an isolated pair of neutral Se atoms, lowest electronic state found, classical scattering by the repulsive part of the potential, Se striking Se at rest, by laboratory energy
functional: scalar-relativistic r2SCAN
remark: not checked against measurements
nuclear stopping cross section (at 200 eV): 418 eV Å²
nuclear stopping cross section (at 600 eV): 769 eV Å²
nuclear stopping cross section (at 2000 eV): 1410 eV Å²
nuclear stopping cross section (at 6000 eV): 2210 eV Å²

neutral Rb atom interacting with a neutral Ag atom in vacuum, Rb → Ag (at rest), vs. E$_{lab}$, classical scattering on the repulsive part of V(r), lowest state found
functional: scalar-relativistic r2SCAN
remark: not checked against measurements
nuclear stopping cross section (at 179 eV): 424 eV Å²
nuclear stopping cross section (at 538 eV): 815 eV Å²
nuclear stopping cross section (at 1792 eV): 1540 eV Å²
nuclear stopping cross section (at 5377 eV): 2420 eV Å²

neutral Pd atom interacting with a neutral Sb atom in vacuum, Sb → Pd (at rest), vs. E$_{lab}$, classical scattering on the repulsive part of V(r), lowest state found
functional: scalar-relativistic r2SCAN
remark: not checked against measurements
nuclear stopping cross section (at 214 eV): 567 eV Å²
nuclear stopping cross section (at 643 eV): 1120 eV Å²
nuclear stopping cross section (at 2144 eV): 2090 eV Å²
nuclear stopping cross section (at 6432 eV): 3430 eV Å²

neutral Ar atom interacting with a neutral Au atom in vacuum, Ar → Au (at rest), vs. E$_{lab}$, classical scattering on the repulsive part of V(r), lowest state found
functional: scalar-relativistic r2SCAN
remark: not checked against measurements
nuclear stopping cross section (at 120 eV): 147 eV Å²
nuclear stopping cross section (at 361 eV): 274 eV Å²
nuclear stopping cross section (at 1203 eV): 504 eV Å²
nuclear stopping cross section (at 3608 eV): 781 eV Å²

neutral F atom interacting with a neutral Fe atom in vacuum, F → Fe (at rest), vs. E$_{lab}$, classical scattering on the repulsive part of V(r), lowest state found
functional: scalar-relativistic r2SCAN
remark: not checked against measurements
nuclear stopping cross section (at 134 eV): 111 eV Å²
nuclear stopping cross section (at 402 eV): 189 eV Å²
nuclear stopping cross section (at 1340 eV): 315 eV Å²
nuclear stopping cross section (at 4021 eV): 422 eV Å²

neutral Zn atom interacting with a neutral Ru atom in vacuum, Zn → Ru (at rest), vs. E$_{lab}$, classical scattering on the repulsive part of V(r), lowest state found
functional: scalar-relativistic r2SCAN
remark: not checked against measurements
nuclear stopping cross section (at 165 eV): 322 eV Å²
nuclear stopping cross section (at 494 eV): 607 eV Å²
nuclear stopping cross section (at 1647 eV): 1120 eV Å²
nuclear stopping cross section (at 4941 eV): 1830 eV Å²

neutral Ar atom interacting with a neutral Cd atom in vacuum, Cd → Ar (at rest), vs. E$_{lab}$, classical scattering on the repulsive part of V(r), lowest state found
functional: scalar-relativistic r2SCAN
remark: not checked against measurements
nuclear stopping cross section (at 381 eV): 626 eV Å²
nuclear stopping cross section (at 1144 eV): 1110 eV Å²
nuclear stopping cross section (at 3814 eV): 1980 eV Å²

an isolated pair of neutral Cu and Rh atoms, lowest electronic state found, classical scattering by the repulsive part of the potential, Rh striking Cu at rest, by laboratory energy
functional: scalar-relativistic r2SCAN
remark: not checked against measurements
nuclear stopping cross section (at 262 eV): 489 eV Å²
nuclear stopping cross section (at 786 eV): 936 eV Å²
nuclear stopping cross section (at 2619 eV): 1740 eV Å²
nuclear stopping cross section (at 7858 eV): 2870 eV Å²